| Crystal | Symmetry | Case | Theory | Remark | Result |
|---|---|---|---|---|---|
| cubic intermetallic Nb₂VAl | Fm3̄m | - | r²SCAN+rVV10 | - | V/N 16.2 Å³ per atom |
| rhombohedral yttrium aluminum chromium fluoride (Y₂AlCr₂F₁₅) | R3̄ | - | r²SCAN | the magnetic order is undecided | largest local moment 2.40 μB; magnetic polarization J 0.00 T; energetic preference for ferromagnetism over the lowest-lying alternative ordering -11 meV per magnetic atom |
| trigonal Zr₁₆Si₄C₅N₁₅ | P3m1 | (101̄2)-oriented surface | r²SCAN | perhaps lowered by a distortion | surface energy σ 2.41 J m⁻² |
| ZrAgZn | P63/mmc | - | r²SCAN | - | net magnetization 0.00 μ_B/atom |
| K2Sn2W3O12 | I213 | (100) surface | r²SCAN | perhaps lowered by a distortion | surface energy σ 0.97 J m⁻² |
| ZnGa2Cl4 | P21/c | - | HSE06 | - | calculated E_gap 4.51 eV |
| tetragonal nickel indium telluride (Ni₅InTe₂) | I4/mmm | - | r²SCAN | - | calculated E_gap 0.00 eV |
| tetragonal intermetallic Co₅ZnGa₄ | P4/mmm | (001)-oriented surface, slab: large | r²SCAN | - | nitrogen adsorption energy calculated with the r²SCAN functional -0.30 eV; oxygen adsorption energy calculated with the r²SCAN functional -0.11 eV; E_ads(N) − E_ads(O) (r2SCAN) -0.19 eV |
| rhombohedral strontium iridium oxide (Sr₃Ir₂O₉) | R3̄c | - | r²SCAN | - | net magnetization 0.00 μ_B/atom |
| monoclinic aluminum titanium oxide (Al₄TiO₈) | C2/m | - | HSE06 | - | calculated E_gap 4.17 eV |
| monoclinic magnesium gold tantalum oxide (Mg₂Au₃TaO₆) | C2/m | - | r²SCAN | - | calculated E_gap 1.13 eV |
| NaCu3O4 | Pm-3n | - | r²SCAN | - | mass density 5.84 g/cm3; energy relative to competing phases 37 meV atom⁻¹; cohesive energy 3.94 eV atom⁻¹; DOS at EF 0.29 per eV per atom |